Simulation summary

BaZn (space group Pm-3m) | HSE06 | DOS within ~0.4 eV of E$_{F}$: 0.714 states/eV per atom
LaBi$_{2}$As (space group C2/m) | r2SCAN | DOS within ~0.4 eV of E$_{F}$: 0.567 states/eV per atom | highest Gamma-point phonon wavenumber of the calculated cell: 108.5 cm⁻¹
La$_{3}$Fe$_{6}$SiGe$_{2}$ (space group C2/m) | PBEsol (remark: doubtful: it relaxed to a cell whose proportions differ from the given one's by over 8%) | DOS within ~0.4 eV of E$_{F}$: 0.832 states/eV per atom | spin polarization P close to the Fermi level: -6.95 % | VRH shear modulus G: 44.50 GPa | Hill Young's modulus E$_{H}$: 117.3 GPa | highest Gamma-point phonon wavenumber of the calculated cell: 413.6 cm⁻¹ | max. atomic spin moment m$_{s}$: 1.391 μ_B
Ni$_{4}$LiCu (space group P2/m) | HISS | DOS within ~0.4 eV of E$_{F}$: 0.291 states/eV per atom | spin polarization P close to the Fermi level: -32.17 % | max. atomic spin moment m$_{s}$: 0.904 μ_B
CuAg$_{7}$S$_{4}$ (space group Cm) | r2SCAN+D3(BJ) | DOS within ~0.4 eV of E$_{F}$: 0.057 states/eV per atom | highest Gamma-point phonon wavenumber of the calculated cell: 294.5 cm⁻¹
Hf$_{2}$ZrTi$_{3}$N$_{6}$ (space group C2/m), 3 GPa | HSEsol+SOC | DOS within ~0.4 eV of E$_{F}$: 0.302 states/eV per atom
TaSeS (space group P2/m) | r2SCAN+rVV10 | DOS within ~0.4 eV of E$_{F}$: 0.445 states/eV per atom
Ir$_{2}$CoNiGe$_{8}$ (space group I4/mmm) | PBEsol | DOS within ~0.4 eV of E$_{F}$: 0.338 states/eV per atom | highest Gamma-point phonon wavenumber of the calculated cell: 240.2 cm⁻¹ | ΔH$_{mix}$ relative to IrCoGe$_{4}$ (P4/mmm) and IrNiGe$_{4}$ (P4/mmm): -6.192 meV/atom
WTiMo2Te8 (space group Pmm2) | LDA (remark: doubtful: the cell's symmetry or starting geometry may have kept it from a lower structure) | DOS within ~0.4 eV of E$_{F}$: 0.486 states/eV per atom
VW$_{3}$ (space group I4/mmm) | HSE06 | DOS within ~0.4 eV of E$_{F}$: 0.346 states/eV per atom
Ti$_{8}$Fe$_{2}$ZnCd (space group I4/mmm), uniaxial strain ε = +0.75% along [001] | r2SCAN+rVV10 | DOS within ~0.4 eV of E$_{F}$: 0.700 states/eV per atom | strain-induced change in total energy: 0.332 meV/atom | uniaxial stress (tension positive): 0.791 GPa
LiPd$_{2}$Cu$_{9}$ (space group P$\bar{3}$m1) | LDA (VWN) | DOS within ~0.4 eV of E$_{F}$: 0.320 states/eV per atom
Ti3NbC (space group Pm-3m) | AM05 | DOS within ~0.4 eV of E$_{F}$: 1.085 states/eV per atom
CrRu$_{2}$ (space group I4/mmm) | HSE06 | DOS within ~0.4 eV of E$_{F}$: 0.948 states/eV per atom | highest Gamma-point phonon wavenumber of the calculated cell: 263.3 cm⁻¹
TiZnGa$_{2}$ (space group C2/m) | SOGGA11 | DOS within ~0.4 eV of E$_{F}$: 0.356 states/eV per atom
Ru$_{4}$TiO$_{8}$ (space group C2/m) | OFR2 | DOS within ~0.4 eV of E$_{F}$: 0.550 states/eV per atom
Hf$_{3}$ZrSe$_{5}$Te$_{3}$ (space group P3m1) | MN15-L | DOS within ~0.4 eV of E$_{F}$: 0.207 states/eV per atom
Cr$_{2}$MoRu (space group R$\bar{3}$m) | AM05 | DOS within ~0.4 eV of E$_{F}$: 1.584 states/eV per atom
Mg$_{3}$GeO (space group Imma) | SG4 (remark: doubtful) | DOS within ~0.4 eV of E$_{F}$: 0.096 states/eV per atom
VZnSe$_{2}$ (space group P$\bar{4}$m2), lattice fixed to that of VMnSe$_{2}$ | vdW-DF-C09 | DOS within ~0.4 eV of E$_{F}$: 0.797 states/eV per atom | max. atomic spin moment m$_{s}$: 1.873 μ_B
Pd$_{3}$Au$_{2}$Sn (space group P2/m) | AM05 | DOS within ~0.4 eV of E$_{F}$: 0.330 states/eV per atom
Ag$_{3}$Au$_{3}$Zn$_{4}$ (space group C2/m) | optB88-vdW | DOS within ~0.4 eV of E$_{F}$: 0.252 states/eV per atom
Mo$_{8}$Al$_{3}$B (space group P422) | r2SCAN | DOS within ~0.4 eV of E$_{F}$: 0.652 states/eV per atom
BaSrGeTe$_{5}$ (space group P1) | PBEsol | DOS within ~0.4 eV of E$_{F}$: 0.178 states/eV per atom | highest Gamma-point phonon wavenumber of the calculated cell: 193.7 cm⁻¹ | ΔH$_{mix}$ relative to Ba$_{2}$GeTe$_{5}$ (Cm) and Sr$_{2}$GeTe$_{5}$ (Cm): 3.847 meV/atom
HfSi$_{2}$GeSe$_{8}$ (space group Cmm2) | PBEsol | DOS within ~0.4 eV of E$_{F}$: 0.444 states/eV per atom
La$_{6}$InAgZn$_{4}$ (space group I4/mmm), uniaxial strain ε = -2.4% along [001] | PBEsol | DOS within ~0.4 eV of E$_{F}$: 0.953 states/eV per atom | strain-induced change in total energy: 1.430 meV/atom | uniaxial stress (tension positive): -0.726 GPa
Rh$_{2}$CuSi (space group Immm) | LDA | DOS within ~0.4 eV of E$_{F}$: 0.452 states/eV per atom
HfW3Se7Te (space group P3m1) | r2SCAN+SOC | DOS within ~0.4 eV of E$_{F}$: 0.141 states/eV per atom
lanthanum monoxide (space group Fddd) | HSE03 (remark: doubtful: the average over energy may be far from the value at the Fermi level itself, and can even change the other way) | DOS within ~0.4 eV of E$_{F}$: 0.326 states/eV per atom
La$_{3}$P$_{2}$S (space group C2/m) | HSE06 | DOS within ~0.4 eV of E$_{F}$: 0.243 states/eV per atom
ZrTe3 (space group P21/m) | r2SCAN | DOS within ~0.4 eV of E$_{F}$: 0.281 states/eV per atom
Sc$_{2}$Co (space group I4/mcm) | r2SCAN | DOS within ~0.4 eV of E$_{F}$: 1.063 states/eV per atom